## orthorhombic Nb₅Te (Cmmm, orthorhombic)
DFT (r2SCAN) results
magnetic moment: 0.00 μB per atom

## trigonal AlSnO₃ (P3̄1m, trigonal)
DFT (r2SCAN) results
magnetic moment: 0.00 μB per atom

## TiFeCoGe (F-43m)
DFT (r2SCAN) results
magnetic moment: 0.00 μB per atom

## hexagonal CaNi₃Al₂ (P6/mmm, hexagonal)
r²SCAN+rVV10 results
magnetic moment: 0.00 μB per atom